GGA-PBEsol predicts that Pb3S2Se in C2/c, monoclinic has a calculated direct band gap of 0.190 eV.
GGA-PBEsol predicts that Mn4Zn3GaPb4 in Amm2, orthorhombic (remark: not the ground state) has a bulk modulus B_0 of 71 GPa.